Calculated properties

r²SCAN run on fcc Ca [Fm-3m], (110) surface, 9.8 Å film finished: density of states within about 0.2 eV of the Fermi level = 1.248 states/eV per atom